First-principles data

[r2SCAN] HfNi5 (space group F-43m): elongation of the Wulff shape = 1, equilibrium crystal shape (ECS) flatness = 1, average surface energy of the equilibrium crystal shape = 2.423 J/m2, nanoparticle formation energy (size 5 nm) = -0.091 eV/atom, sphericity of the Wulff shape = 0.98
[r2SCAN] Hf3IrN(023) surface (space group Cmcm, orthorhombic): E_vac − E_F = 3.97 eV
[r2SCAN] KV4O10 (space group Cmcm): mass per unit volume = 3.37 g/cm^3, decomposition energy ΔE_d (compound minus competing phases) = -4 meV per atom, cohesive energy E_c = 5.75 eV/atom, N(E_F) = 0.14 per eV per atom
[r2SCAN+rVV10] MgZn3Se4 (space group I-42m), (102) surface: γ_surf = 0.56 J/m2
[r2SCAN] Ag16Hg8Ge7IrO32 (space group P1, triclinic): ΔH_f = -0.71 eV/atom
[r2SCAN] Mg6SiO8 (space group Fm-3m, cubic), neutral silicon monovacancy: vacancy-induced change in total magnetic moment = 4 μ_B
[r2SCAN+U] Mg2Cr3O8 (space group P6_3mc, hexagonal): ΔH_f = -2.36 eV/atom
[learned potential, on a structure that it relaxed and DFT didn't] Ti2TaPt5(112) surface (space group P4/mmm, tetragonal), slab: large: ML-potential ΔE_ads(OH) on the ML-relaxed, not DFT-relaxed, structure = -1.828 eV